With r2SCAN, we obtain for a neutral oxygen monovacancy (next to 1 Co and 2 Rh) in IrRh2CoO8 (Cmmm, No. 65) (24-atom simulation cell, with respect to the elemental phases) (remark: doubtful: it includes the strain energy of another functional's geometry) a formation energy of 2.84 eV. Calculations on neutral nitrogen in an interstitial position in Hf2TiPt9 (P4/mmm, No. 123) (24-atom simulation cell, with respect to the elemental phases) with r2SCAN yield a formation energy of 2.56 eV.